DFT-r2SCAN run on additional F atom in a-Ti35Al15N50, in one cell, at the highest saddle of the easiest endless path, with nearby atoms Al 1.82, Ti 2.06, Ti 2.26, Ti 2.30, Ti 2.49, Ti 2.60 Å away, without zero-point energy (remark: not checked against measurements; for H in metallic glasses such barriers are mostly above the measured ones; a learned potential made the glass) finished: activation energy for permeation per atom relative to F2 gas = -1.99 eV, E_a,diff = 3.13 eV
DFT-r2SCAN run on an extra F atom in amorphous Ta2N, in one cell, at the highest saddle of the easiest endless path, with nearby atoms Ta 2.00, Ta 2.18, N 2.23, Ta 2.39, Ta 2.43 Å away, without zero-point energy (remark: not checked against measurements; for H in metallic glasses such barriers are mostly above the measured ones; a learned potential made the glass) finished: activation energy for permeation per atom relative to F2 gas = -1.10 eV, E_a,diff = 2.42 eV
DFT-r2SCAN run on an extra B atom in amorphous MoN, mean over cells, without zero-point energy (remark: not checked against measurements; the chain of hops may not join up in DFT; for H in metallic glasses such barriers are mostly above the measured ones; a learned potential made the glass) finished: activation energy of permeation (per atom, from α-rhombohedral B) = 1.98 eV, E_a,diff = 2.72 eV
PBEsol on rescaled r²SCAN geometries run on additional Cl atom in a-Ti37Al27C36, in one cell, at the highest saddle of the easiest endless path, with nearby atoms Al 2.13, Al 2.28, Ti 2.35 Å away, without zero-point energy (remark: not checked against measurements; for H in metallic glasses such barriers are mostly above the measured ones; a learned potential made the glass) finished: activation energy for permeation per atom relative to Cl2 gas = 1.61 eV, E_a,diff = 2.82 eV
DFT-r2SCAN run on additional F atom in a-Ru50Ta50, averaged over supercells, no ZPE correction (remark: not checked against measurements; a saddle's energy may be too low, if the glass itself settled; for H in metallic glasses such barriers are mostly above the measured ones; a learned potential made the glass) finished: activation energy for permeation per atom relative to F2 gas = -0.44 eV, E_a,diff = 1.77 eV
RPBE on rescaled r²SCAN geometries run on an extra H atom in amorphous Ta2N, in one cell, at the highest saddle of the easiest endless path, with nearby atoms Ta 2.04, Ta 2.05, N 2.09, N 2.14, Ta 2.22, Ta 2.27, Ta 2.46 Å away, without zero-point energy (remark: not checked against measurements; for H in metallic glasses such barriers are mostly above the measured ones; a learned potential made the glass) finished: activation energy for permeation per atom relative to H2 gas = 0.53 eV, E_a,diff = 0.80 eV
PBEsol on rescaled r²SCAN geometries run on additional H atom in a-WN, in one cell, at the highest saddle of the easiest endless path, with nearby atoms N 1.27, N 1.33, W 2.01, W 2.25, W 2.52 Å away, without zero-point energy (remark: not checked against measurements; for H in metallic glasses such barriers are mostly above the measured ones; a learned potential made the glass) finished: activation energy for permeation per atom relative to H2 gas = 1.01 eV, E_a,diff = 1.44 eV
RPBE on rescaled r²SCAN geometries run on additional O atom in a-W2N, averaged over supercells, no ZPE correction (remark: not checked against measurements; a cell of the glass isn't fully settled; one hop may have a higher saddle; for H in metallic glasses such barriers are mostly above the measured ones; a learned potential made the glass) finished: permeation activation energy (per atom, referenced to gas-phase triplet O2) = -0.03 eV, E_a,diff = 2.39 eV
RPBE on rescaled r²SCAN geometries run on additional O atom in a-Ti37Al27C36, in one cell, at the highest saddle of the easiest endless path, with nearby atoms Al 1.77, Al 1.78, Ti 2.12 Å away, without zero-point energy (remark: not checked against measurements; for H in metallic glasses such barriers are mostly above the measured ones; a learned potential made the glass) finished: permeation activation energy (per atom, referenced to gas-phase triplet O2) = -2.44 eV, E_a,diff = 1.31 eV
DFT-r2SCAN run on additional C atom in a-WSi2, averaged over supercells, no ZPE correction (remark: not checked against measurements; a cell of the glass isn't fully settled; for H in metallic glasses such barriers are mostly above the measured ones; a learned potential made the glass) finished: activation energy of permeation (per atom, from diamond) = 2.49 eV, E_a,diff = 2.12 eV
PBEsol on rescaled r²SCAN geometries run on an extra H atom in amorphous Ir45Ta55, in one cell, at the highest saddle of the easiest endless path, with nearby atoms Ta 1.80, Ta 1.80, Ta 1.83 Å away, without zero-point energy (remark: the same calculation in r2SCAN missed its lab check on diffusion barriers; for H in metallic glasses such barriers are mostly above the measured ones; a learned potential made the glass) finished: activation energy for permeation per atom relative to H2 gas = 0.35 eV, E_a,diff = 0.88 eV
RPBE on rescaled r²SCAN geometries run on additional O atom in a-Ta50Si20N30, averaged over supercells, no ZPE correction (remark: not checked against measurements; for H in metallic glasses such barriers are mostly above the measured ones; a learned potential made the glass) finished: permeation activation energy (per atom, referenced to gas-phase triplet O2) = -0.75 eV
RPBE on rescaled r²SCAN geometries run on additional O atom in a-W2C, averaged over supercells, no ZPE correction (remark: not checked against measurements; an unconverged hop may be higher; for H in metallic glasses such barriers are mostly above the measured ones; a learned potential made the glass) finished: permeation activation energy (per atom, referenced to gas-phase triplet O2) = 0.74 eV, E_a,diff = 2.27 eV
DFT-r2SCAN run on additional H atom in a-Ti35Al15N50, in one cell, at the highest saddle of the easiest endless path, with nearby atoms Ti 1.73, Ti 1.84, N 2.23 Å away, without zero-point energy (remark: not checked against measurements; for H in metallic glasses such barriers are mostly above the measured ones; a learned potential made the glass) finished: activation energy for permeation per atom relative to H2 gas = 1.16 eV, E_a,diff = 1.93 eV
RPBE on rescaled r²SCAN geometries run on additional C atom in a-Ta4N5, in one cell, at the highest saddle of the easiest endless path, with nearby atoms N 1.50, Ta 2.02, Ta 2.06, Ta 2.37 Å away, without zero-point energy (remark: not checked against measurements; for H in metallic glasses such barriers are mostly above the measured ones; a learned potential made the glass) finished: activation energy of permeation (per atom, from diamond) = 3.42 eV, E_a,diff = 3.08 eV
RPBE on rescaled r²SCAN geometries run on an extra H atom in amorphous Pd80Si20, in one cell, at the highest saddle of the easiest endless path, with nearby atoms Pd 1.70, Pd 1.71, Pd 1.81 Å away, without zero-point energy (remark: the same calculation in r2SCAN missed its lab check on diffusion barriers; for H in metallic glasses such barriers are mostly above the measured ones; a learned potential made the glass) finished: activation energy for permeation per atom relative to H2 gas = 0.33 eV, E_a,diff = 0.33 eV
RPBE on rescaled r²SCAN geometries run on an extra F atom in amorphous W2N, in one cell, at the highest saddle of the easiest endless path, with nearby atoms W 2.07, N 2.24, N 2.27, N 2.35, W 2.49 Å away, without zero-point energy (remark: not checked against measurements; for H in metallic glasses such barriers are mostly above the measured ones; a learned potential made the glass) finished: activation energy for permeation per atom relative to F2 gas = 0.40 eV